1. La3Ir4Ga7 (space group C2/m): r2SCAN meta-GGA average atomic basin volume of lanthanum from Bader analysis 20.3 Å³, average atomic basin volume of iridium from Bader analysis 24.4 Å³, average atomic basin volume of gallium from Bader analysis 16.0 Å³
2. SrCo2Ge2 (space group I4/mmm): r2SCAN meta-GGA average atomic basin volume of strontium from Bader analysis 17.8 Å³, average atomic basin volume of cobalt from Bader analysis 14.6 Å³, average atomic basin volume of germanium from Bader analysis 21.3 Å³
3. TaMn3 (space group R-3m): r2SCAN meta-GGA average atomic basin volume of tantalum from Bader analysis 16.6 Å³, average atomic basin volume of manganese from Bader analysis 13.0 Å³
4. Ca3Pt2In (space group Immm): r2SCAN meta-GGA average atomic basin volume of calcium from Bader analysis 14.4 Å³, average atomic basin volume of platinum from Bader analysis 37.8 Å³, average atomic basin volume of indium from Bader analysis 27.6 Å³
5. Sr₂CaGaO (space group P4/mmm, #123): r2SCAN+rVV10 average atomic basin volume of strontium from Bader analysis 20.7 Å³, average atomic basin volume of calcium from Bader analysis 15.8 Å³, average atomic basin volume of gallium from Bader analysis 50.9 Å³, average atomic basin volume of oxygen from Bader analysis 16.4 Å³
6. Y2RhIrGa (space group Imm2): r2SCAN meta-GGA average atomic basin volume of yttrium from Bader analysis 15.4 Å³, average atomic basin volume of rhodium from Bader analysis 24.2 Å³, average atomic basin volume of iridium from Bader analysis 27.4 Å³, average atomic basin volume of gallium from Bader analysis 17.7 Å³
7. Pd₈Zn₂S (space group Immm, #71): r2SCAN meta-GGA average atomic basin volume of palladium from Bader analysis 15.9 Å³, average atomic basin volume of zinc from Bader analysis 11.3 Å³, average atomic basin volume of sulfur from Bader analysis 13.2 Å³
8. LaPdCuSi2 (space group I-4m2): r2SCAN meta-GGA average atomic basin volume of lanthanum from Bader analysis 20.6 Å³, average atomic basin volume of palladium from Bader analysis 19.4 Å³, average atomic basin volume of copper from Bader analysis 14.3 Å³, average atomic basin volume of silicon from Bader analysis 17.2 Å³
9. Yb₃Pd (space group Pnma, #62): r2SCAN meta-GGA average atomic basin volume of ytterbium from Bader analysis 25.0 Å³, average atomic basin volume of palladium from Bader analysis 36.9 Å³
10. CsP₇ (space group Pbcm, #57): r2SCAN+rVV10 average atomic basin volume of cesium from Bader analysis 37.7 Å³, average atomic basin volume of phosphorus from Bader analysis 24.4 Å³
11. Na4ThNp3S8 (space group R-3m): r2SCAN meta-GGA average atomic basin volume of sodium from Bader analysis 9.4 Å³, average atomic basin volume of thorium from Bader analysis 21.4 Å³, average atomic basin volume of neptunium from Bader analysis 21.4 Å³, average atomic basin volume of sulfur from Bader analysis 32.6 Å³
12. Mg₄PdSn (space group C2/c, #15): r2SCAN meta-GGA average atomic basin volume of magnesium from Bader analysis 8.9 Å³, average atomic basin volume of palladium from Bader analysis 39.7 Å³, average atomic basin volume of tin from Bader analysis 55.4 Å³
13. TiNb₂Rh (space group P4mm, #99): r2SCAN meta-GGA average atomic basin volume of titanium from Bader analysis 11.0 Å³, average atomic basin volume of niobium from Bader analysis 17.1 Å³, average atomic basin volume of rhodium from Bader analysis 20.6 Å³
14. Y₃Ir₂Ge₄ (space group C2/m, #12): r2SCAN meta-GGA average atomic basin volume of yttrium from Bader analysis 15.6 Å³, average atomic basin volume of iridium from Bader analysis 23.0 Å³, average atomic basin volume of germanium from Bader analysis 21.3 Å³
15. Ba4GeI3 (space group P2/c): r2SCAN+rVV10 average atomic basin volume of barium from Bader analysis 31.9 Å³, average atomic basin volume of germanium from Bader analysis 52.8 Å³, average atomic basin volume of iodine from Bader analysis 53.6 Å³
16. ZrMn2Ni9 (space group P4/mmm): r2SCAN meta-GGA average atomic basin volume of zirconium from Bader analysis 11.8 Å³, average atomic basin volume of manganese from Bader analysis 10.2 Å³, average atomic basin volume of nickel from Bader analysis 12.1 Å³